Simulation summary

RPBE run on Ti diffusion along the Σ5(310)[001] symmetric tilt GB in bcc W (remark: the same calculation in r2SCAN missed its lab check) finished: segregation energy from the energetically most favorable site in bulk tungsten (negative if exothermic) = 0.09 eV